First-principles data

HSE gives InAlO3 in Pm-3m (remark: doubtful) an electronic density of states near the Fermi level (within about 0.2 eV) of 0.126 states/eV per atom.
LDA gives Mo2WSe6 in C2/m (remark: doubtful: it includes the strain energy of another functional's geometry) a heat of formation of -0.40 eV/atom.
LDA predicts that Cu2In2Te3S in C2 (+2.4% uniaxial strain along [001]) (remark: doubtful: the gap is so narrow that the bands may be crossed or inverted) has a calculated smallest valence-to-conduction band gap at the same k-point of 0.080 eV.
PET-OMat-S (machine-learned potential) gives Ba3Pd2Zn2 in Immm a heat of formation of -0.44 eV/atom.
HSEsol gives B7As3Sb4 in R3 (remark: doubtful: the k-points may have missed a band edge, or a crossing of bands) a calculated energy band gap of 1.54 eV.
rev-vdW-DF2 predicts that InGa5Te3Se3 in Cm (+1% biaxial strain in the (001) plane) has a directional harmonic mean hole mass ⟨1/mh*⟩⁻¹ of 0.294 m₀.
GGA-PBEsol gives Ti2Nb3CrN6 in P3m1 a ρ of 7.236 g/cm³, an average nearest-neighbor distance ⟨dNN⟩ of 2.113 Å, a length of lattice vector a of 3.024 Å, a c-axis length of 14.79 Å and an average of the 6 shortest interatomic distances from the Ti site of 2.113 Å.
HSE06+D3 gives Hf2Pt2S3Se5 in P3m1 (+1% uniaxial strain along [1-100]) an average lateral strain of -0.276 %.
r²SCAN predicts that NbMo3Co3 in P-6m2 has a length of lattice vector a of 4.776 Å, a c-axis length of 4.757 Å, a ρ of 9.852 g/cm³, an average nearest-neighbor distance ⟨dNN⟩ of 2.463 Å, a minimum first-shell distance around Nb of 2.757 Å and a longest Nb–neighbour distance in the first coordination sphere of 2.994 Å.
r²SCAN+SOC predicts that InGaAl5Sb7 in R3m (remark: doubtful: it includes the strain energy of another functional's geometry) has a heat of formation of -0.25 eV/atom.
r²SCAN gives V4O9 in Pnma (+1% uniaxial strain along [010]) a DOS spin polarization near EF of 93.58 %, a maximum atom-resolved spin moment of 0.993 Bohr magnetons, a ΔE vs. the undeformed cell of 0.990 meV atom⁻¹ and an applied uniaxial stress (σ > 0 for tension) of 2.823 GPa.
HSE gives Y4CuAuZn2 in Pmm2 (remark: doubtful: it includes the strain energy of another functional's geometry) a heat of formation of -0.50 eV/atom.
WC predicts that Li2MnCl4 in I-42m (+0.8% biaxial strain in the (001) plane) has a total magnetic moment per atom of 0.71 μ_B/atom.
CAM-B3LYP gives GeAsSe in Pnna (+1.5% biaxial strain in the (001) plane) a calculated smallest valence-to-conduction band gap at the same k-point of 5.064 eV.
r²SCAN-L predicts that GeSi7C2 in Imm2 (+0.75% shear strain between [010] and [001]) has a calculated energy band gap of 0.00 eV.
r²SCAN predicts that Sc5SeS4 in Immm (-1.5% uniaxial strain along [100]) has a length of lattice vector a of 3.663 Å, a unit cell dimension b of 5.272 Å, a c-axis length of 18.75 Å, a ρ of 3.962 g/cm³, an average nearest-neighbor distance ⟨dNN⟩ of 2.591 Å and a minimum first-shell distance around S of 2.561 Å.